| formula | space group | method | remark | mixing energy relative to WSiO₄ and TiSiO₄ in the I41md structure [meV/atom] |
|---|---|---|---|---|
| TiWSi2O8 | Imm2 | r2SCAN+rVV10 | doubtful: the cell and its end members may not have kept one structure | -23.00 |